Computed values

Q: What does RPBE//rev-vdW-DF2 give for MoF6* dissociation to MoF5* + F* on Si/Mo(321) with 5.4 Si atoms/nm² (A = 1.11 nm²) (remark: further bonds break past the saddle)?
A: The activation energy from the adsorbed reactant is 0.55 eV and the E_TS − E(gas-phase reactant) is -0.65 eV.

Task: estimate the rev-vdW-DF2 result for the reaction RhCl(CO)2* → RhCl(CO)* + CO* on Rh(211) precovered with 5.6 Al per nm² (1.07 nm² cell) (remark: this method missed its lab check on clean surfaces' barriers; a ligand is bound by another atom than usual; an adsorbed state may be short-lived; it may split as it lands).
Answer: activation energy from the adsorbed reactant 0.06 eV